With DFT-PBEsol, we obtain for La2Ga3 in Cmcm, #63 a ΔEf of -0.7 eV/atom.
With DFT-r2SCAN, we obtain for hexagonal Ni2In in P63/mmc a ΔEf of 0.0 eV/atom.
With r²SCAN+rVV10, we obtain for sodium cuprate(III) in C2/m, #12 a ΔEf of -1.2 eV/atom.
With r²SCAN+rVV10, we obtain for tetragonal perovskite PTO a ΔEf of -2.6 eV/atom. Experimentally, it has a formation enthalpy of -1145.2 kJ/mol (tetragonal, 298 K).
With DFT-PBE, we obtain for SrAc3 in Pm-3m, #221 a ΔEf of 0.1 eV/atom.
Calculations on Cs3Li2Pb2Cl13 in C2, #5 with r²SCAN+rVV10 yield a ΔEf of -1.6 eV/atom.
Calculations on Ba3V2O8 in R-3m with DFT-r2SCAN yield a ΔEf of -3.1 eV/atom.
With DFT-PBE, we obtain for KAlSi in P4/nmm, #129 a ΔEf of -0.1 eV/atom.
With DFT-r2SCAN, we obtain for KNa3Th2P4 in P-3m1, #164 a ΔEf of -1.0 eV/atom.
Calculations on NiZr2S4 in Pm, #6 with DFT-r2SCAN yield a ΔEf of -1.6 eV/atom.
With DFT-r2SCAN, we obtain for Ti3Nb2Ga2C4 in R-3m, #166 (no spin) a ΔEf of -0.8 eV/atom.
Calculations on TaOAt2 in C2/m, #12 with HSE06+D3 yield a ΔEf of -1.2 eV/atom.